Calculations on AuLaTe2 in R-3m, #166 with HSE06@PBE yield a calculated E_g (direct) of 1.744 eV.
As measured, unstrained AlSb (F-43m) has a smallest direct gap of 2.27 eV (300 K). With PBE+D3(BJ), we obtain for zinc blende aluminium antimonide ([110] axis strained uniaxially by -1.6%) a calculated E_g (direct) of 1.485 eV.